Calculated properties

crystal	space group	case	theory	remark	result
the intermediate in the aqueous cleavage of the Si-O bond of Si(OH)F2-OSiH3 (a cluster model of SiO2) by OH⁻	-	no further explicit waters, etchant at 1 mol/L, associative path; at this point: adduct	ωB97M-V/SMD//B3LYP-D4	-	Wiberg bond index of the Si–O bond to the leaving group 0.65; IAO charge on the central Si atom 1.95 e; partial charge on the leaving oxygen from intrinsic atomic orbital analysis -1.03 e
clean iridium (111) surface	-	ordered monolayer of the sulfonic acid C12H26O3S (R-SO3H → RSO3* + ½ H2, R = dodecyl), 3.93 molecules per nm², 1 per cell	rev-vdW-DF2	this kind of calculation missed its lab check; such changes were mostly too negative	work-function modification Δϕ due to the coating -0.44 eV
reaction SiHCl3* → SiCl3* + H* on Si-terminated CoSi2(111) precovered with 2.7 Me-amd per nm²	-	1.49 nm² cell, Me-amd: N,N'-dimethylacetamidinate	RPBE//rev-vdW-DF2	the layer has a lower arrangement that the search missed; the barrier may be too low, as DFT didn't follow the whole path	ETS relative to the gas-phase reactant 1.43 eV
wurtzite GaN	P63mc	Li on Ga's site next to S on N's site, charge 0, spin 1/2, about Cs symmetry, nucleus: Li with 3 N at 1.91 to 2.23 Å and 1 S at 2.25 Å, part of the defect, 2.23 Å from the atom with the most spin	DFT-HSE06	-	smallest-magnitude principal value of the ⁷Li hyperfine tensor -2.02 MHz; intermediate-magnitude principal value of the ⁷Li hyperfine tensor -2.19 MHz; ⁷Li principal hyperfine coupling constant of largest magnitude 7.87 MHz
homogeneous gas reaction in which Ti(CH3)Cl3 and Al(C2H5)3 swap ligands to yield Ti(C2H5)Cl3 and Al(C2H5)2(CH3)	-	-	ωB97X-D3(BJ)	-	Ti-C distance (new bond, first product) 2.01 Å; MBO of the newly formed Ti–C bond in product 1 1.14; first product's Hirshfeld charge on titanium 0.44 e; Al–C internuclear separation for the new bond in the second-listed product 1.96 Å; second-product Mayer bond order for the newly created Al–C bond 1.08; q_Hirshfeld(Al) in product 2 0.58 e
4H-SiC	P63mc	phosphorus-magnesium pair (PC–MgSi), 4H polytype, charge +1, spin 1, on the quasi-cubic site of C and the quasi-cubic site of Si, about Cs symmetry, nucleus: C with 3 Si at 1.85 to 1.89 Å and 1 Mg at 2.11 Å, with the most spin, mean of 2 alike	DD-PBE0 on HSE06 geometries	-	¹³C Fermi contact term a 22.0 MHz; dipolar part of the ¹³C hyperfine interaction, (A∥ − A_iso)/2 24.5 MHz; N↑ − N↓ in the atom's Voronoi cell 0.522 electrons
threefold-coordinated Ge with two Si and one Ge neighbours and an unpaired dangling bond, near SiO2 on relaxed Si0.5Ge0.5(001)	-	1.4 Å into the Si0.5Ge0.5 from interface 1, total charge 0, reaction: Ge• + HF → Ge-F + H	RPBE	one path at one site in one model; not checked against measurements	ΔE of reaction, isolated reactants to isolated products 1.72 eV
lone Al ad-atom directly on MgO(100), with no layer in between	-	-	DFT-PBEsol	the same calculation in r2SCAN+rVV10 missed its lab check on metal adatoms	E_ads (vs. isolated atom, negative = bound) -1.405 eV
single F atom on free-standing graphene, V6 pore, 6 rim C–H terminations (one H per rim atom)	-	-	HSE06-D3(BJ) on r2SCAN+rVV10 geometries	barely checked against measurements	energy of the deepest site relative to adsorption on the pristine sheet -1.22 eV
amorphous In-Ga-Zn oxide (In:Ga:Zn = 3:1:2)	-	Ga atom (bonded to 4 O; 3.43 Å from the defect) at interstitial H (charge +1; as a hydroxyl; nearest metals Zn at 2.3 Å, Zn at 2.5 Å, Zn at 2.8 Å, Ga at 3.1 Å and Zn at 3.1 Å)	LAK on r2SCAN geometries	such values missed their lab check; a learned potential made the glass	quadrupole interaction constant C_Q of the ⁷¹Ga nucleus 13.2 MHz
tetragonal IrO2	P42/mnm	rutile-type structure, in shear on (001) along [010], other stresses relaxed	RPBE	the same calculation in r2SCAN missed its lab check; the crystal gives way abruptly	ideal shear strength (first maximum of the true stress) 35.2 GPa
interstitial H atom in the vicinity of the a-HfO2/a-In2O3 interface	-	0.9 Å into the amorphous In2O3 from interface 1, bonded to 1 O at charge +1, bonded to 1 In at charge -1, Fermi level at the VBM of amorphous In2O3, against H2 molecules	DFT-r2SCAN	one site in one model; its depth differs with its charge; not checked against measurements	ΔEf, charge state -1 2.95 eV
Ni(EtCp)2 adsorbed on Ni/Si-terminated NiSi(111) precovered with 2.6 H per nm²	-	1.54 nm² cell	optB88-vdW//rev-vdW-DF2	the same calculation in rev-vdW-DF2 missed its lab check on clean surfaces	energy of adsorption (negative = exothermic) -1.87 eV; change in adsorption energy relative to the clean surface (positive = weaker binding) 0.35 eV
an extra Mo atom in hydrogenated amorphous silicon carbonitride (SiCN:H) with 21% H	-	charge +1, mean over cells	DFT-r2SCAN	the glass is a bond-switching model; an electronic state is unsure; charge or spin leaves the guest in some cells	Bader charge of molybdenum (Mo) at the saddle point of the diffusion hop 0.96 e; total magnetization at the diffusion saddle point 3 μ_B; first-neighbor distance of Mo at the saddle point for migration 1.77 Å; host strain energy at the saddle point of the hop 1.99 eV
amorphous InZnO_x (In/Zn = 2/1)	-	O atom (bonded to 2 In and 2 Zn at 1.94 to 2.19 Å), defect-free, quenched sample 3	DFT-r2SCAN	such values missed their lab check; a learned potential made the glass	¹⁷O quadrupole coupling constant (C_Q) 1.45 MHz; ηQ 0.57
rutile SnO2	P42/mnm	calcium dopant on a tin site (CaSn), net spin 1 μB at charge -1 and 0 μB at charge -2	HISS	such values missed their lab check	vertical emission energy for radiative electron capture at charge state -1 0.80 eV; E_abs for electron photoemission to the conduction band from q = -2 (vertical) 3.57 eV; vertical optical emission energy, defect to valence band, charge -2 before capture 0.48 eV; optical ionization energy (vertical) for hole detrapping from charge -1 3.25 eV
solid Hf(C12H28N2Si2)2 (C12H28N2Si2 has SMILES C[Si](C)(C)[N-]C1CCCCC1[N-][Si](C)(C)C)	-	molecular crystal, space group P31, 3 formula units per primitive cell, hypothetical packing copied from the Zr analogue	r2SCAN-D4//rev-vdW-DF2	the same calculation in rev-vdW-DF2 missed its lab check on differences between like compounds	magnitude of the static lattice energy (vibrations neglected) 125.6 kJ/mol; ΔH_subl at 298 K (est., static energy less 2RT) 120.6 kJ/mol; D4 dispersion correction to the static sublimation energy 98.3 kJ/mol
Y-doped InP (F-43m, 6.25% of In sites substituted, 1.2×10²¹ cm⁻³)	-	periodic array of neutral dopants, at the undoped r2SCAN+rVV10 lattice, no spin-orbit coupling	HSE06 on r2SCAN geometries	this method missed its lab check	theoretical dopant-induced band-gap change ΔEg between host-derived band edges 0.265 eV
gaseous WO2(OMe)2	-	name: dimethoxodioxotungsten	CCSD(T)//ωB97X-D3(BJ)	not checked against measurements	IE_v 10.75 eV; AIE 10.15 eV; EA_ad 0.85 eV; negative-ion vertical detachment energy 2.02 eV
Ta5N6	P63/mcm	interstitial Hf	RPBE on r2SCAN geometries	not checked against measurements; it pushes an atom of Ta off its site	Hf defect formation energy (reference: elemental bulk Hf) 0.20 eV
a-In-Ga-Mg-O (In:Ga:Mg = 1:1:1) containing an H_i defect	-	154-atom sample no. 6	HSE06 (relaxed in HSE06) + transition-state theory with r2SCAN prefactors	a learned potential made the glass; the activation energy is too high, to judge by measurements on In-Ga-Zn oxides	log10 D (cm²/s) at 100 °C, EF at the CBM, with trapping in charge state -1 -20.4; log10 D (cm²/s) at 200 °C, EF at the CBM, with trapping in charge state -1 -16.2; log10 D (cm²/s) at 300 °C, EF at the CBM, with trapping in charge state -1 -13.5; log10 D (cm²/s) at 400 °C, EF at the CBM, with trapping in charge state -1 -11.6
amorphous InGaZnO4 (cooled at 3 K/ps)	-	O atom (bonded to 1 In, 1 Ga and 2 Zn; 2.65 Å from the defect) at an O vacancy with one H 2.4 Å away (charge -1; as H on metal; the missing O was bonded to 2 Ga and 1 Zn; the metals nearest to the vacant site are Zn at 1.4 Å, Ga at 1.4 Å, Ga at 2.0 Å, Zn at 3.4 Å and Zn at 3.7 Å)	DFT-r2SCAN	such values missed their lab check; a learned potential made the glass; it may ionize in a larger cell; metals trap two of the electrons, and in HSE06 such forms are almost never as stable as charge +1	¹⁷O quadrupole coupling constant (C_Q) -3.54 MHz; ηQ 0.56
Si2H6 adsorbed on bare bixbyite-structured In2O3(111)	-	coverage 0.56 per nm², intact	r2SCAN+rVV10	at best metastable, as a reacted form is lower in r2SCAN+rVV10	d_min(H_ads-In_surf) 2.37 Å; largest change in Si-H bond length on adsorption 0.021 Å; maximum adsorption-induced Si–Si bond length change 0.007 Å
elementary step Si3H8* → SiH3SiHSiH3* + H* on CoSi(100) (Co/Si termination) precovered with 1.9 ethylcyclopentadienyl (EtCp) per nm²	-	1.56 nm² cell	r2SCAN+rVV10//rev-vdW-DF2	the same calculation in rev-vdW-DF2 missed its lab check on clean surfaces' barriers; the barrier may be too high, as the path starts above the reactants' lowest state; the slab's lower magnetic state isn't used	reverse activation energy relative to the separately adsorbed products 1.00 eV; ETS relative to the gas-phase reactant -2.83 eV